Within DFT-PBEsol, the (11-20) surface plane of trigonal PbSnSSe [P3m1] (4.1 Å film) is found to have a surface energy per unit area of 0.23 J/m^2.
Within DFT-PBE, the (110) surface plane of B1 TiC (10.7 Å film) is found to have a surface energy per unit area of 3.60 J/m^2. Experimentally, TiC (Fm-3m) has a mean surface energy of 1.19 J/m² (polycrystal).
The (100) surface of beta-Ga2O3 [C2/m] (11.9 Å film) was studied in DFT-PBE (remark: doubtful: it includes the strain energy of another functional's geometry), where its surface energy per unit area equals 0.42 J/m^2.
Within MEAM (force field), the (0001) surface plane of rhombohedral Ag [R-3m] (14.0 Å film) is found to have a surface energy per unit area of 0.82 J/m^2. As measured, Ag (Fm-3m) has a mean surface energy of 1.14 J/m² (crystal-vapour).
The (001) surface plane of orthorhombic CdMg2 [Cmcm] (5.0 Å film) was studied in SevenNet-0 (machine-learned potential), where its surface energy per unit area equals 0.51 J/m^2.
Within DFT-PBEsol, the (010) surface plane of monoclinic Ti2CN [C2/m] (6.0 Å film) is found to have a surface energy per unit area of 3.49 J/m^2.
The (100) surface plane of orthorhombic ordered Hg0.2Zn0.8Se0.8Te0.2 [Imm2] (8.4 Å film) was studied in r2SCAN+D4 (remark: doubtful: it includes the strain energy of another functional's geometry), where its surface energy per unit area equals 0.41 J/m^2.
Within DFT-PBEsol, the (11-20) surface plane of hexagonal VSe [P6_3/mmc] (5.5 Å film) (remark: not the ground state) is found to have a surface energy per unit area of 0.80 J/m^2.
The (001) surface plane of osbornite (TiN) (6.4 Å film) was studied in DFT-PBE, where its surface energy per unit area equals 1.24 J/m^2.
The (100) surface plane of orthorhombic NbTaO5 [Pmn2_1] (3.9 Å film) was studied in DFT-PBEsol (remark: doubtful: it includes the strain energy of another functional's geometry), where its surface energy per unit area equals 0.70 J/m^2.
Within WC, the (001) surface plane of orthorhombic AgCa [Cmcm] (9.4 Å film) (remark: doubtful: it includes the strain energy of another functional's geometry) is found to have a surface energy per unit area of 0.79 J/m^2.
The (010) surface plane of monoclinic Pb2O3 [P2_1/c] (8.6 Å film) was studied in DFT (LDA) (remark: doubtful: it includes the strain energy of another functional's geometry), where its surface energy per unit area equals 0.96 J/m^2.
The (100) surface plane of TiO2(B) (11.8 Å film) was studied in MACE-MPA-0 (machine-learned potential), where its surface energy per unit area equals 0.66 J/m^2. When TiO2 (rutile, P42/mnm) is measured, the mean surface energy is 2.2 J/m² (calorimetry).
The (11-20) surface plane of 2H delafossite GaCuO2 (7.4 Å film) was studied in PBE+D3(BJ) (remark: doubtful: it includes the strain energy of another functional's geometry), where its surface energy per unit area equals 1.29 J/m^2.
The (100) surface plane of bridgmanite (MgSiO3) (9.9 Å film) was studied in PET-MAD-S 1.6 (machine-learned potential), where its surface energy per unit area equals 1.57 J/m^2.
The (10-10) surface plane of trigonal CrTi2N3 [P-3m1] (5.1 Å film) was studied in MACE-MPA-0 (machine-learned potential), where its surface energy per unit area equals 2.38 J/m^2.